When CsW3Cl9 (P-3) is calculated with r2SCAN+U+rVV10 shifted to the HSE06 gap, the calculated onset above band gap is 0.15 eV, the onset of direct absorption at 10 per μm is 2.26 eV, the direct absorption at 589 nm is 5.4 per μm and the efficiency of an ideal solar cell 0.5 μm thick by direct absorption is 27.4 %. We ran r2SCAN shifted to the HSE06 gap+SOC on Ba6 Bi1 P3 (P2$_{1}$/m, #11) and found that its calculated onset above band gap is 0.10 eV, its onset of direct absorption at 10 per μm is 1.92 eV, its direct absorption at 589 nm is 13 per μm and its efficiency of an ideal solar cell 0.5 μm thick by direct absorption is 24.3 %. We ran r2SCAN+rVV10 shifted to the HSE06 gap on As1 Bi1 Ca1 Mg2 (P3m1, #156) and found that its calculated onset above band gap is 0.33 eV, its onset of direct absorption at 10 per μm is 2.35 eV, its direct absorption at 589 nm is 2.5 per μm and its efficiency of an ideal solar cell 0.5 μm thick by direct absorption is 23.7 %. We ran r2SCAN shifted to the HSE06 gap on Ag1 Cu2 F8 (I222, #23) and found that its calculated onset above band gap is 0.00 eV, its onset of direct absorption at 10 per μm is 2.32 eV, its direct absorption at 589 nm is 0.00 per μm and its efficiency of an ideal solar cell 0.5 μm thick by direct absorption is 18.4 %. We ran r2SCAN shifted to the HSE06 gap on Pd2 S4 Sr1 (P2$_{1}$/m, #11) and found that its calculated onset above band gap is 0.33 eV, its onset of direct absorption at 10 per μm is 2.30 eV, its direct absorption at 589 nm is 1.6 per μm and its efficiency of an ideal solar cell 0.5 μm thick by direct absorption is 17.8 %. We ran r2SCAN+U shifted to the HSE06 gap on F12 Fe3 K4 (C2/m, #12) and found that its calculated onset above band gap is 2.25 eV, its onset of direct absorption at 10 per μm is 5.42 eV, its direct absorption at 589 nm is 0.00 per μm and its efficiency of an ideal solar cell 0.5 μm thick by direct absorption is 0.0 %. We ran r2SCAN+rVV10 shifted to the HSE06 gap on Ag1 Rb1 Te2 Zn1 (Cmme, #67) and found that its calculated onset above band gap is 0.27 eV, its onset of direct absorption at 10 per μm is 3.02 eV, its direct absorption at 589 nm is 0.00 per μm and its efficiency of an ideal solar cell 0.5 μm thick by direct absorption is 8.3 %. We ran r2SCAN shifted to the HSE06 gap+SOC on PbGeTe2 (R-3m) and found that its calculated onset above band gap is 0.05 eV, its onset of direct absorption at 10 per μm is 0.85 eV, its direct absorption at 589 nm is 130 per μm and its efficiency of an ideal solar cell 0.5 μm thick by direct absorption is 4.2 %. We ran r2SCAN+U+rVV10 shifted to the HSE06 gap on Cl8 H2 Mo1 Rb1 (P$\bar{1}$, #2) and found that its calculated onset above band gap is 0.10 eV, its onset of direct absorption at 10 per μm is 2.56 eV, its direct absorption at 589 nm is 5.9 per μm and its efficiency of an ideal solar cell 0.5 μm thick by direct absorption is 27.3 %. We ran r2SCAN+rVV10 shifted to the HSE06 gap on Al1 Sr2 Te5 Y1 (Cmc2$_{1}$, #36) and found that its calculated onset above band gap is 0.33 eV, its onset of direct absorption at 10 per μm is 3.22 eV, its direct absorption at 589 nm is 1.1 per μm and its efficiency of an ideal solar cell 0.5 μm thick by direct absorption is 16.9 %. We ran r2SCAN+rVV10 shifted to the HSE06 gap on Ba6 S20 Sn7 (C2/c, #15) and found that its calculated onset above band gap is 0.07 eV, its onset of direct absorption at 10 per μm is 3.45 eV, its direct absorption at 589 nm is 0.00 per μm and its efficiency of an ideal solar cell 0.5 μm thick by direct absorption is 9.2 %. When Na5 P3 Sn1 (P2$_{1}$/c, #14) is calculated with r2SCAN shifted to the HSE06 gap, the calculated onset above band gap is 0.12 eV, the onset of direct absorption at 10 per μm is 2.26 eV, the direct absorption at 589 nm is 6.1 per μm and the efficiency of an ideal solar cell 0.5 μm thick by direct absorption is 24.8 %.